[ωB97M-V//ωB97X-D3(BJ)] gas-phase ion-pair formation e⁻ + SnH3(SiMe3) → SnH2(SiMe3)⁺ + H⁻ + e⁻ (remark: not checked against measurements): reaction threshold energy from thermochemistry at 0 K = 8.94 eV
[PBE0-D3(BJ)//ωB97X-D3(BJ)] reaction HfF2(OH)2(g) + e⁻ → HfF(OH)2⁻(g) + F(g) (remark: not checked against measurements): reaction threshold energy from thermochemistry at 0 K = 6.13 eV
[B2GP-PLYP-D3(BJ)//ωB97X-D3(BJ)] gas-phase dissociative electron attachment e⁻ + CF3OCF=CF2 → CF2CFO + CF3⁻, parent molecule: perfluoro(methyl vinyl ether) (remark: not checked against measurements): reaction threshold energy from thermochemistry at 0 K = 0.59 eV
[CCSD(T)//ωB97X-D3(BJ)] reaction NiHF(g) + e⁻ → NiH⁻(g) + F(g) (remark: not checked against measurements; a ground state's spin is unsure): reaction threshold energy from thermochemistry at 0 K = 3.95 eV
[ωB97M-V//ωB97X-D3(BJ)] gas-phase dissociative electron attachment e⁻ + C6H5Cl → C6H4Cl⁻ (SMILES Clc1[c]cccc1) + H, parent molecule: chlorobenzene (remark: not checked against measurements): reaction threshold energy from thermochemistry at 0 K = 3.13 eV
[ωB97M-V//ωB97X-D3(BJ)] Cl⁻ formation from gaseous GeCl(OH)2 by electron-induced ion-pair dissociation, leaving Ge(OH)2⁺ (remark: not checked against measurements): reaction threshold energy from thermochemistry at 0 K = 7.92 eV
[r2SCAN-D4//ωB97X-D3(BJ)] gas-phase dissociative electron attachment e⁻ + MoOCl(OtBu) → MoO(OtBu)⁻ + Cl (remark: not checked against measurements): reaction threshold energy from thermochemistry at 0 K = 3.65 eV
[CCSD(T)//ωB97X-D3(BJ)] gas-phase dissociative electron attachment e⁻ + Si(iBu)Cl2 → Si(iBu)Cl⁻ + Cl (remark: not checked against measurements): reaction threshold energy from thermochemistry at 0 K = 2.40 eV